Computed values

1. OH-terminated m-HfO$_{2}$(001) (7.6 bridging OH nm⁻²), Hf atom (in C7H12HfNO; bonded to O, N and 5 C, and to 3 O of the surface) of the adsorbed product of the step O-Hf(C5H5)(NMe2)2* + H2O → O-Hf(C5H5)(NMe2)(OH)* + HNMe2 (earlier: HfCp(NMe2)3 binds at O-H and loses NMe2 as HNMe2), adsorbate coverage of 0.95 per nm²: r²SCAN ΔSCF on r²SCAN+rVV10 geometries (remark: its lab check passed, but had no case like this; its calibration, in a metal, may not carry over; the product may have lower forms; less sure for a transition metal in a compound) E$_{B}$(Hf 4f7/2) (adsorbate-free surface E$_{vac}$ = 0, calibrated to one experimental line) 21.56 eV